DFT results

When monoclinic ordered AlAs$_{0.5}$Sb$_{0.5}$ (space group Cm, No. 8) is calculated with GGA-PBE, the directionally averaged hole effective mass (harmonic mean) is 0.189 m_0, the Hill shear modulus is 33.52 GPa and the Hill-averaged Young's modulus is 84.14 GPa. We ran GGA-PBEsol on monoclinic ordered Cd$_{0.4}$Hg$_{0.2}$Zn$_{0.4}$Se$_{0.8}$S$_{0.2}$ (space group Cm, No. 8) and found that its directionally averaged hole effective mass (harmonic mean) is 0.140 m_0 and its energy relative to the composition-weighted average of Cd$_{2}$HgZn$_{2}$S$_{5}$ and Cd$_{2}$HgZn$_{2}$Se$_{5}$ in their Cm forms is 1.883 meV/atom. When InGaAl2Sb4 (space group Cm) is calculated with GGA-PBEsol, the directionally averaged hole effective mass (harmonic mean) is 0.080 m_0, the Hill shear modulus is 26.94 GPa, the Hill-averaged Young's modulus is 68.60 GPa, the VRH Poisson's ratio is 0.273 and the hardness (Vickers, empirical estimate) is 4.067 GPa. When Ga2CS (space group R3m) is calculated with GLLB-SC, the directionally averaged hole effective mass (harmonic mean) is 0.287 m_0. When rhombohedral ordered Mg$_{0.5}$Zn$_{0.5}$Ga$_{1.5}$Al$_{0.5}$O$_{4}$ (space group R3m, No. 160) is calculated with GGA-PBEsol (remark: doubtful), the directionally averaged hole effective mass (harmonic mean) is 2.721 m_0. We ran GLLB-SC on a 2D sheet of epsilon-MoO$_{3}$ (thickness of 2 layers) and found that its directionally averaged hole effective mass (harmonic mean) is 1.354 m_0. We ran GGA-PBE on cubic ordered Cs$_{0.5}$Rb$_{0.5}$CdBr$_{3}$ (space group Fm-3m, No. 225) (remark: doubtful) and found that its directionally averaged hole effective mass (harmonic mean) is 0.483 m_0. We ran LDA on triclinic ordered Si$_{1.5}$Ge$_{0.5}$COS (space group P1, No. 1) (remark: doubtful) and found that its directionally averaged hole effective mass (harmonic mean) is 2.463 m_0. We ran r²SCAN on monoclinic ScIn$_{3}$Al$_{2}$N$_{6}$ (space group Cm, No. 8) (remark: doubtful) and found that its directionally averaged hole effective mass (harmonic mean) is 1.132 m_0. When Li4Cl3Br (space group R-3m) is calculated with GGA-PBE, the directionally averaged hole effective mass (harmonic mean) is 0.892 m_0, the Hill shear modulus is 18.89 GPa, the Hill-averaged Young's modulus is 46.91 GPa, the single-crystal elastic constant C11 is 58.17 GPa and the single-crystal elastic constant C12 is 18.16 GPa. When trigonal ordered In$_{1.5}$Al$_{0.5}$BN$_{3}$ (space group P31m, No. 157) is calculated with GGA-PBE, the directionally averaged hole effective mass (harmonic mean) is 0.351 m_0 and the highest phonon frequency at q = 0 for the cell used in the calculation is 1024 cm-1. When cubic Ba$_{2}$ZrSnO$_{6}$ (space group Fm-3m, No. 225) is calculated with GGA-PBE (remark: doubtful), the directionally averaged hole effective mass (harmonic mean) is 1.237 m_0. When cubic Sn$_{3}$PbF$_{8}$ (space group Pm-3m, No. 221) is calculated with GGA-PBEsol, the directionally averaged hole effective mass (harmonic mean) is 2.842 m_0, the Hill shear modulus is 22.73 GPa, the Hill-averaged Young's modulus is 62.23 GPa, the highest phonon frequency at q = 0 for the cell used in the calculation is 325.6 cm-1, the VRH Poisson's ratio is 0.369 and the aggregate compressional wave velocity V$_{P}$ is 4.261 km/s. We ran rev-vdW-DF2 on a 2D sheet of monoclinic ordered In$_{0.75}$Ga$_{0.25}$Se$_{0.75}$S$_{0.25}$ (space group Cm, No. 8) (thickness of 2 layers) and found that its directionally averaged hole effective mass (harmonic mean) is 2.094 m_0. We ran GGA-PBE on monoclinic InP$_{3}$O$_{9}$ (space group Cc, No. 9) (remark: doubtful) and found that its directionally averaged hole effective mass (harmonic mean) is 3.448 m_0. When Hf4Ni4PbSi3 (space group P-43m) is calculated with GGA-PBEsol, the directionally averaged hole effective mass (harmonic mean) is 0.557 m_0, the highest phonon frequency at q = 0 for the cell used in the calculation is 322.0 cm-1 and the energy relative to the composition-weighted average of HfNiSi and HfNiPb in their F-43m forms is 39.53 meV/atom.